- In5AgSe8 [P-42m]: r²SCAN+rVV10 heat of formation -0.62 eV per atom
- Hf4MoIr3 [I4/mmm], (116) surface: DFT (r2SCAN) surface energy γ 2.34 J/m²